chemisorbed oxygen on Ti(0001) dosed at 450 K with 10 L of O2 by kinetic Monte Carlo on the mean of r²SCAN and BEEF-vdW -> O coverage 0.49 ML
chemisorbed oxygen on Zr(0001) dosed at 450 K with 1 L of O2 by kinetic Monte Carlo on BEEF-vdW (VASP) -> O coverage 0.21 ML
oxygen left on a one-atom-thick platinum overlayer on the (0001) face of ruthenium by an exposure of 1000 L to O2 at 250 K by kinetic Monte Carlo on BEEF-vdW (Quantum ESPRESSO) -> O coverage 0.00 ML
oxygen left on a one-atom-thick molybdenum overlayer on the (110) face of tungsten by an exposure of 30 L to O2 at 400 K by kinetic Monte Carlo on the mean of r²SCAN and BEEF-vdW -> O coverage 0.79 ML
chemisorbed oxygen on Ru(0001) dosed at 200 K with 30 L of O2 by kinetic Monte Carlo on r²SCAN (VASP) -> O coverage 0.57 ML